corundum (Al2O3), carbon–copper complex (C_O–Cu_i) by HSE06 (remark: a level of C_O–Cu_i may be missing) => (0/+1) level relative to the valence band maximum 3.58 eV, (0/+1) level's depth below the conduction band minimum 4.53 eV, (−1/0) level relative to the valence band maximum 4.99 eV, (−1/0) level's depth below the conduction band minimum 3.11 eV